First-principles data

At the DFT (PBEsol) level, Ag1 Co2 Zr2 (space group #71) ((001)-plane biaxial strain: +1.5%) (remark: without LO-TO splitting) shows a highest-frequency Γ mode without LO–TO splitting of 275 1/cm.
According to PET-OMAD-S (machine-learned potential), C1 Ga1 Hf1 W1 (space group #164) (remark: without LO-TO splitting) has a highest-frequency Γ mode without LO–TO splitting of 641 1/cm.
At the DFT (PBEsol) level, B2 Co1 N2 Ni1 Y2 (space group #115) (remark: without LO-TO splitting) shows a highest-frequency Γ mode without LO–TO splitting of 984 1/cm.
At the PET-MAD-S 1.6 (machine-learned potential) level, Au1 In1 O4 Ra2 (space group #123) ((110)-plane biaxial strain: +0.75%) (remark: without LO-TO splitting) shows a highest-frequency Γ mode without LO–TO splitting of 573 1/cm.
At the DFT (LDA) level, Cd3 Se2 Sn1 Te2 (space group #42) (remark: without LO-TO splitting) shows a highest-frequency Γ mode without LO–TO splitting of 150 1/cm.
According to DFT (PBEsol), Cl5 F3 Pt2 (space group #8) (remark: without LO-TO splitting) has a highest-frequency Γ mode without LO–TO splitting of 625 1/cm.
According to DFT (r2SCAN), Ge1 P4 Sn1 Zn2 (space group #82) ([100], [001] shear strain component = +3.6%) (remark: without LO-TO splitting) has a highest-frequency Γ mode without LO–TO splitting of 375 1/cm.
At the DFT (r2SCAN) level, C1 Fe1 Mg1 Ni2 (space group #123) (-1% uniaxial strain parallel to [100]) (remark: doubtful; without LO-TO splitting) shows a highest-frequency Γ mode without LO–TO splitting of 618 1/cm.
According to PET-OMat-S (machine-learned potential), S4 Ti5 (space group #87) (remark: without LO-TO splitting) has a highest-frequency Γ mode without LO–TO splitting of 365 1/cm.
At the MACE-MPA-0 (machine-learned potential) level, Si7 Sn3 (space group #119) (remark: without LO-TO splitting) shows a highest-frequency Γ mode without LO–TO splitting of 398 1/cm.
At the DFT (r2SCAN) level, Hg2SSe (space group Pmn21) (remark: without LO-TO splitting) shows a highest-frequency Γ mode without LO–TO splitting of 254 1/cm.
At the DFT (PBEsol) level, Zr2MoC (space group P-6m2) (remark: without LO-TO splitting) shows a highest-frequency Γ mode without LO–TO splitting of 612 1/cm.
According to rev-vdW-DF2, Bi2S2Se (space group R-3m) (+0.8% uniaxial strain along [1-100]) (remark: without LO-TO splitting) has a highest-frequency Γ mode without LO–TO splitting of 246 1/cm.
At the DFT (LDA) level, half-Heusler HfPtGe (space group F-43m) (+3.6% uniaxial strain along [001], other dimensions held) (remark: without LO-TO splitting) shows a highest-frequency Γ mode without LO–TO splitting of 177 1/cm.
According to rVV10, Al2 Br1 I1 S2 (space group #8) ([010], [100] shear strain component = +3.6%) (remark: without LO-TO splitting) has a highest-frequency Γ mode without LO–TO splitting of 463 1/cm.
At the PBEsol+D3(BJ) level, Ag1 Hg1 Li1 Si1 Te4 (space group #82) (remark: without LO-TO splitting) shows a highest-frequency Γ mode without LO–TO splitting of 383 1/cm.
At the hybrid DFT (HSE06) level, La1 Pt2 Sc1 Zn1 (space group #119) (+3% equibiaxial strain in (001), other strain components zero) (remark: without LO-TO splitting) shows a highest-frequency Γ mode without LO–TO splitting of 220 1/cm.
At the hybrid DFT (HSE06) level, Cd4Zn2SeS3Te2 (space group C2) (remark: without LO-TO splitting) shows a highest-frequency Γ mode without LO–TO splitting of 284 1/cm.
According to PET-OMat-S (machine-learned potential), BaNi3 (space group R-3m) (-2% uniaxial strain along [0001]) (remark: without LO-TO splitting) has a highest-frequency Γ mode without LO–TO splitting of 253 1/cm.
According to AM05, L12 Ni₃Sn (space group #221) (remark: without LO-TO splitting) has a highest-frequency Γ mode without LO–TO splitting of 265 1/cm.
According to DFT (r2SCAN), Cr1 Ni5 (space group #65) (constrained to the WNi₅ lattice) (remark: without LO-TO splitting) has a highest-frequency Γ mode without LO–TO splitting of 273 1/cm.
According to DFT (PBEsol), L12 trinickel silicide (+2% uniaxial strain parallel to [110]) (remark: without LO-TO splitting) has a highest-frequency Γ mode without LO–TO splitting of 335 1/cm.
According to r²SCAN+D3(BJ), S7 Se1 Sn2 Ta2 (space group #156) (-0.75% uniaxial strain parallel to [112̄0]) (remark: without LO-TO splitting) has a highest-frequency Γ mode without LO–TO splitting of 389 1/cm.
According to hybrid DFT (HSE06), Ba2RuH6 (space group Fm-3m) (remark: without LO-TO splitting) has a highest-frequency Γ mode without LO–TO splitting of 1729 1/cm.